First-principles data

[DFT (r2SCAN)] Fe3Th7 in P63mc: mean Bader basin volume (Th) = 27.7 Å³, mean Bader basin volume (Fe) = 19.7 Å³
[DFT (r2SCAN)] ZrCaP in P4/nmm: mean Bader basin volume (Ca) = 14.6 Å³, mean Bader basin volume (Zr) = 18.9 Å³, mean Bader basin volume (P) = 32.7 Å³
[DFT (r2SCAN)] Ir2CrNa2S6 in C2/m: mean Bader basin volume (Na) = 9.4 Å³, mean Bader basin volume (Cr) = 10.0 Å³, mean Bader basin volume (Ir) = 15.5 Å³, mean Bader basin volume (S) = 25.3 Å³
[r2SCAN+U] Co2CuNaF8 in Cmmm: mean Bader basin volume (Na) = 7.4 Å³, mean Bader basin volume (Cu) = 7.7 Å³, mean Bader basin volume (Co) = 8.9 Å³, mean Bader basin volume (F) = 13.4 Å³
[r2SCAN+rVV10] Bi3AuBa2 in Pmm2: mean Bader basin volume (Ba) = 30.2 Å³, mean Bader basin volume (Au) = 33.9 Å³, mean Bader basin volume (Bi) = 40.9 Å³
[r2SCAN+rVV10] ScN2H5F2 in P21/c: mean Bader basin volume (Sc) = 8.6 Å³, mean Bader basin volume (N) = 16.4 Å³, mean Bader basin volume (H) = 3.4 Å³, mean Bader basin volume (F) = 15.0 Å³
[DFT (r2SCAN)] ScZn2BiO6 in R3: mean Bader basin volume (Bi) = 12.5 Å³, mean Bader basin volume (Zn) = 9.4 Å³, mean Bader basin volume (Sc) = 8.4 Å³, mean Bader basin volume (O) = 12.8 Å³
[r2SCAN+rVV10] HfCs2I4Br2 in C2/m: mean Bader basin volume (Cs) = 39.2 Å³, mean Bader basin volume (Hf) = 13.5 Å³, mean Bader basin volume (I) = 48.2 Å³, mean Bader basin volume (Br) = 38.7 Å³
[DFT (r2SCAN)] Sr6Cu(CN2)2N3 in P21/c: mean Bader basin volume (Sr) = 18.5 Å³, mean Bader basin volume (Cu) = 21.6 Å³, mean Bader basin volume (C) = 6.3 Å³, mean Bader basin volume (N) = 19.0 Å³
[r2SCAN+U+rVV10] C6H12N2NiO6 in P21: mean Bader basin volume (N) = 12.9 Å³, mean Bader basin volume (H) = 4.4 Å³, mean Bader basin volume (Ni) = 11.2 Å³, mean Bader basin volume (C) = 6.2 Å³, mean Bader basin volume (O) = 15.9 Å³
[r2SCAN+rVV10] GaOCl in Pmmn: mean Bader basin volume (Ga) = 7.8 Å³, mean Bader basin volume (O) = 12.0 Å³, mean Bader basin volume (Cl) = 27.8 Å³
[DFT (r2SCAN)] Ta4SiSe8 in F-43m: mean Bader basin volume (Ta) = 14.5 Å³, mean Bader basin volume (Si) = 13.4 Å³, mean Bader basin volume (Se) = 26.2 Å³